DFT results

Q: What does DFT-PBEsol give for V_Ga^× in Mg-Ni-Ga compound Mg2Ni3Ga (No. 166) (24 atoms per supercell)?
A: The density of states within about 0.4 eV of the Fermi energy is 0.668 states/eV per atom.

Task: estimate the DFT-PBE result for the tantalum tungsten selenide TaWSe4 (No. 187).
Answer: density of states within about 0.4 eV of the Fermi energy 0.368 states/eV per atom